According to HSE06 hybrid DFT, K2PdNiH6 in P-3m1 has a N(E) within ~0.4 eV of E_F of 0.028 states/eV per atom. At the HSE06 hybrid DFT level, the point defect Pt(Pd) (site 3 of 5) in WPd12Sn3 intermetallic in P4/mmm (x_Pt = 8.33%) shows a N(E) within ~0.4 eV of E_F of 0.383 states/eV per atom. At the MN15-L level, Bi substituting for Sb in CsNaCd2Sb2 in P-3m1 (1 in 8) shows a N(E) within ~0.4 eV of E_F of 0.122 states/eV per atom. According to optB88-vdW, the point defect La(Y) (next to 3 Ca, 12 Mg and 1 Y) in CaMg8Y3 intermetallic in P3m1 (1-in-9 replacement) has a N(E) within ~0.4 eV of E_F of 0.992 states/eV per atom. According to HSE06 hybrid DFT, a neutral Sn vacancy (site 2 of 3) in SnSi3 in P3m1 (36-atom cell) has a N(E) within ~0.4 eV of E_F of 0.161 states/eV per atom. According to r²SCAN+rVV10, Co3ZnGa2 intermetallic in P4/mmm has a N(E) within ~0.4 eV of E_F of 0.439 states/eV per atom. At the r2SCAN meta-GGA level, the point defect Cu(Ag) in ZrNi4Ag intermetallic in F-43m (1-in-4 replacement) shows a N(E) within ~0.4 eV of E_F of 0.686 states/eV per atom. According to SCAN+rVV10, SnPt3Se8 (tin platinum selenide) in P-3m1 has a N(E) within ~0.4 eV of E_F of 0.122 states/eV per atom. According to HSE06 hybrid DFT, Ba2Zn2Al intermetallic in C2/m (remark: doubtful: it relaxed to a cell whose proportions differ from the given one's by over 8%) has a N(E) within ~0.4 eV of E_F of 0.685 states/eV per atom. According to AM05, the point defect v(Ti)^× (site 2 of 2) in ZrTi3N2 (zirconium titanium nitride) in Amm2 (supercell of 24 atoms) has a N(E) within ~0.4 eV of E_F of 0.639 states/eV per atom. At the r2SCAN meta-GGA level, the point defect H(i)^× in Ba2Pd3AgSb4 (barium palladium silver antimonide) in P-4m2 (supercell of 30 atoms) shows a N(E) within ~0.4 eV of E_F of 0.395 states/eV per atom. According to r2SCAN meta-GGA, Sn7Ge2Si5 in Imm2 has a N(E) within ~0.4 eV of E_F of 0.097 states/eV per atom. According to DFT (PBEsol), the point defect Pb(In) (site 2 of 2) in Pd12AuIn3 intermetallic in P4/mmm (1-in-6 replacement) has a N(E) within ~0.4 eV of E_F of 0.803 states/eV per atom. At the r2SCAN meta-GGA level, the point defect Sb(Ge) in Ta6AlGe (tantalum aluminum germanide) in Pm-3 (1-in-4 replacement) shows a N(E) within ~0.4 eV of E_F of 0.977 states/eV per atom. According to r²SCAN+rVV10, the point defect v(Pt)^× (next to 8 Mg and 4 Pt) in Mg6Pt5Au intermetallic in P2/m (supercell of 24 atoms) has a N(E) within ~0.4 eV of E_F of 0.265 states/eV per atom. According to HSE06 hybrid DFT, a neutral Cu-on-Ru antisite in Ru2NiCu in P4/mmm (36-atom cell) has a N(E) within ~0.4 eV of E_F of 0.742 states/eV per atom. At the DFT (PBEsol) level, the point defect Se(Sb) in a sheet of GeSbTe3 (1-in-8 replacement) shows a N(E) within ~0.4 eV of E_F of 0.424 states/eV per atom. According to DFT (PBEsol), the point defect Mo(Co) in L10 PtCo in P4/mmm (1-in-16 replacement) has a N(E) within ~0.4 eV of E_F of 1.151 states/eV per atom, a spin polarization near E_F of -54.77 %, a net spin magnetisation per cell of 31.91 μ_B and a max. atomic spin moment m_s of 1.931 μ_B. At the r²SCAN+D3(BJ) level, In2Sb2Se3Te3 in P1 shows a N(E) within ~0.4 eV of E_F of 0.250 states/eV per atom. At the HSE06 hybrid DFT level, the point defect Rh(V)^× in ZrVRh6 intermetallic in P4/mmm (supercell of 32 atoms) shows a N(E) within ~0.4 eV of E_F of 0.609 states/eV per atom. According to DFT (PBEsol), Ba2RuRhGe2 in P-4m2 has a N(E) within ~0.4 eV of E_F of 0.585 states/eV per atom. According to DFT (PBEsol), the point defect Pd(Fe)^× in Fe2Pd3Ni3 intermetallic in Pmmm (supercell of 32 atoms) has a N(E) within ~0.4 eV of E_F of 0.912 states/eV per atom, a spin polarization near E_F of -52.56 %, a net spin magnetisation per cell of 33.5 μ_B and a max. atomic spin moment m_s of 3.115 μ_B. According to DFT (PBEsol), TiIrRhGa in I-4m2 has a N(E) within ~0.4 eV of E_F of 0.298 states/eV per atom. At the DFT (PBEsol) level, Zn2AgCuHf2Mg2 in P-4m2 (remark: doubtful) shows a N(E) within ~0.4 eV of E_F of 0.369 states/eV per atom. At the DFT (PBEsol) level, HfAu2Al in Fm-3m shows a N(E) within ~0.4 eV of E_F of 0.298 states/eV per atom. According to MS-PBEl, the point defect C(B) in TiMoB4 (titanium molybdenum boride) in P6/mmm (1-in-16 replacement) has a N(E) within ~0.4 eV of E_F of 0.361 states/eV per atom. According to r2SCAN meta-GGA, B substituting for C in Sc8C3Se3O in R-3m (1 in 6) has a N(E) within ~0.4 eV of E_F of 0.349 states/eV per atom. At the AM05 level, the point defect Ta(Zr) (next to 12 Co, 1 Nb and 3 Zr) in Zr3NbCo8 intermetallic in R3m (x_Ta = 16.7%) shows a N(E) within ~0.4 eV of E_F of 1.357 states/eV per atom. According to r²SCAN+SOC, Al substituting for Ga (next to 1 Fe and 10 Ga) in MnFeGa12 in Amm2 (1 in 24) (remark: doubtful: the cells may differ in a second way, such as a distortion that only some of them made, so their differences needn't come from the stated change) has a N(E) within ~0.4 eV of E_F of 0.310 states/eV per atom. At the optPBE-vdW level, Ca5GaGe2 in I4/mcm shows a N(E) within ~0.4 eV of E_F of 0.655 states/eV per atom. According to DFT-LDA, CrIr3Ru2 in Amm2 has a N(E) within ~0.4 eV of E_F of 0.802 states/eV per atom. At the HSE06 hybrid DFT level, the point defect As(Si) in GeSiC in I-4m2 (1-in-10 replacement) shows a N(E) within ~0.4 eV of E_F of 0.092 states/eV per atom.